{"formula": "Ga3Al3As5P", "sg": "Cm", "xc": "DFT (r2SCAN)", "remark": "doubtful: it includes the strain energy of another functional's geometry", "enthalpy of formation [eV atom⁻¹]": -0.55}
{"formula": "PbSiGe2", "sg": "R3m", "xc": "DFT-PBE", "enthalpy of formation [eV atom⁻¹]": 0.24}
{"formula": "In3Ga3P2As4", "sg": "No. 21", "xc": "MACE-MPA-0 (machine-learned potential)", "enthalpy of formation [eV atom⁻¹]": -0.29}
{"formula": "β-NaFeO2-type MgSiN2", "xc": "DFT (r2SCAN)", "remark": "doubtful: it includes the strain energy of another functional's geometry", "enthalpy of formation [eV atom⁻¹]": -1.33}
{"formula": "MoSeTe", "sg": "R3m", "case": "sheet, 1 layer", "xc": "DFT (r2SCAN)", "remark": "doubtful: it includes the strain energy of another functional's geometry", "enthalpy of formation [eV atom⁻¹]": -0.47}
{"formula": "potassium lithium niobium oxide KLi4NbO5", "sg": "No. 2", "xc": "DFT (LDA)", "enthalpy of formation [eV atom⁻¹]": -2.53}
{"formula": "Zn5S2Se2Te", "sg": "Imm2", "xc": "PET-OMAD-S (machine-learned potential)", "enthalpy of formation [eV atom⁻¹]": -0.65}
{"formula": "Pd-Ag-Zn-Al compound PdAg2ZnAl4", "sg": "No. 38", "xc": "DFT-PBE", "remark": "doubtful: it includes the strain energy of another functional's geometry", "enthalpy of formation [eV atom⁻¹]": -0.18}
{"formula": "ilmenite CoTiO3", "experimental value": "formation enthalpy -291.5 kcal/mol (298 K)", "xc": "DFT-PBEsol", "enthalpy of formation [eV atom⁻¹]": -2.12}
{"formula": "Ge3Si5", "sg": "No. 6", "xc": "MACE-MPA-0 (machine-learned potential)", "enthalpy of formation [eV atom⁻¹]": 0.01}
{"formula": "Pt-Ni-Al compound PtNiAl3", "sg": "No. 156", "xc": "DFT-PBE", "enthalpy of formation [eV atom⁻¹]": -0.80}
{"formula": "indium aluminum phosphide In3Al2P5", "sg": "No. 160", "xc": "AM05", "remark": "doubtful: it includes the strain energy of another functional's geometry", "enthalpy of formation [eV atom⁻¹]": -0.31}